the gas-phase ion-pair formation e⁻ + PCl2(NHMe) → PCl2⁻ + NHMe⁺ (rearranged) + e⁻ by r²SCAN-D4//ωB97X-D3(BJ) (remark: not checked against measurements) -> reaction threshold energy from thermochemistry at 0 K 7.80 eV
dissociation of GeHI2 into GeHI and I in the gas phase by B2GP-PLYP-D3(BJ)//ωB97X-D3(BJ) (remark: not checked against measurements) -> dissociation energy at 0 K 1.48 eV
Me-amd adsorbed on Al/Ni-terminated NiAl(110) precovered with 12.8 Al per nm², 0.94 nm² cell, Me-amd: N,N'-dimethylacetamidinate by rev-vdW-DF2 -> adsorption-induced work function change -0.80 eV, highest unscaled harmonic adsorbate frequency ω_max 3003 1/cm
isolated neutral Mg–Cs atom pair, lowest state found, E(AB) − E(A) − E(B) by scalar-relativistic ωB97M-V (remark: not checked against measurements) -> interaction potential at an internuclear distance of 0.2 Å 11412.1 eV, interaction potential at an internuclear distance of 0.25 Å 7046.7 eV, interaction potential at an internuclear distance of 0.3 Å 4696.0 eV, interaction potential at an internuclear distance of 0.35 Å 3256.5 eV, interaction potential at an internuclear distance of 0.4 Å 2300.1 eV, interaction potential at an internuclear distance of 0.45 Å 1668.8 eV